Calculated properties

Cs₃Br₂Cl [Cmcm] by AM05 (remark: doubtful: it includes the strain energy of another functional's geometry) => CsCl–CsBr mixing energy (P63/mmc endmembers as reference) 3.253 meV atom⁻¹